{"compound": "Mg4Pd2In", "space_group": "P63/mmc", "method": "r²SCAN", "ε2 at 0.5 eV excluding the intraband (Drude) term": 79, "ε2 at 0.75 eV excluding the intraband (Drude) term": 43, "ε2 at 1 eV excluding the intraband (Drude) term": 40, "ε2 at 1.25 eV excluding the intraband (Drude) term": 33, "ε2 at 1.5 eV excluding the intraband (Drude) term": 26, "ε2 at 2 eV excluding the intraband (Drude) term": 15}
{"compound": "Zr2BS", "space_group": "R-3m", "method": "r²SCAN", "ε2 at 0.5 eV excluding the intraband (Drude) term": 0.14, "ε2 at 0.75 eV excluding the intraband (Drude) term": 3.0, "ε2 at 1 eV excluding the intraband (Drude) term": 3.9, "ε2 at 1.25 eV excluding the intraband (Drude) term": 4.1, "ε2 at 1.5 eV excluding the intraband (Drude) term": 5.9, "ε2 at 2 eV excluding the intraband (Drude) term": 12}
{"compound": "Sc4P3", "space_group": "I-43d", "method": "r²SCAN", "ε2 at 0.5 eV excluding the intraband (Drude) term": 90, "ε2 at 0.75 eV excluding the intraband (Drude) term": 13, "ε2 at 1 eV excluding the intraband (Drude) term": 10, "ε2 at 1.25 eV excluding the intraband (Drude) term": 17, "ε2 at 1.5 eV excluding the intraband (Drude) term": 15, "ε2 at 2 eV excluding the intraband (Drude) term": 10}
{"compound": "Fe2Al", "space_group": "I4/mmm", "method": "r²SCAN", "ε2 at 0.5 eV excluding the intraband (Drude) term": 26, "ε2 at 0.75 eV excluding the intraband (Drude) term": 32, "ε2 at 1 eV excluding the intraband (Drude) term": 22, "ε2 at 1.25 eV excluding the intraband (Drude) term": 17, "ε2 at 1.5 eV excluding the intraband (Drude) term": 16, "ε2 at 2 eV excluding the intraband (Drude) term": 14}